Calculated properties

Calculations on InGaZnO$_4$ (R3m) containing 3.1×10²¹ cm⁻³ of Ta_In defects (25% of In sites) (layered Ga/Zn ordering, periodically repeated neutral impurities, r2SCAN lattice of the pure host crystal, spin-orbit coupling not included) with TASK on r2SCAN geometries (remark: not checked against measurements; dopant states pin the Fermi level, so the carrier count is an estimate) yield a Ta character of the CBM of 9.2 % and a difference in conduction band edge energy between spin channels (minority minus majority) of 0.218 eV.

With r2SCAN, we obtain for a Ga atom (bonded to 4 O; 3.08 Å from the defect) (the lower in shift of 2 such) at an O vacancy holding two H (charge 0; as two H on metals; the missing O was bonded to 2 In and 2 Ga; nearest metals Ga at 1.8 Å, In at 2.1 Å, Ga at 2.4 Å, In at 2.5 Å and In at 3.6 Å) in amorphous InGaZnO4 (cooled at 270 K/ps) (remark: not checked against measurements; a learned potential made the glass; with the core hole its sign may differ) an initial-state contribution to the Ga 1s binding energy shift from the average over Ga atoms in the defect-free film of 0.15 eV and a Ga 1s binding energy shift in the initial-state approximation, relative to the same atom without the defect of -0.08 eV.

Calculations on diffusion of interstitial O in InP (path: the lowest for long-range travel, charge 0) with r2SCAN yield a barrier height for migration of 2.26 eV.

With r2SCAN, we obtain for Yb-doped polar orthorhombic Hf$_{0.5}$Zr$_{0.5}$O$_2$ (Pca2₁) with Yb on 6.25% of cation sites and charge-compensating vacancies on 1.56% of O sites (zero stress, single Hf$_{15}$Zr$_{15}$Yb$_2$O$_{63}$ SQS, lowest-energy unconstrained switching path found, 32 f.u. reversed) (remark: not checked against measurements) a ferroelectric switching barrier of 41.1 meV per formula unit.